Simulation summary

The (11-20) facet of GaInAsSb (space group #160) (8.8 Å film) was studied in PBE, where its VBM depth below vacuum equals 4.74 eV.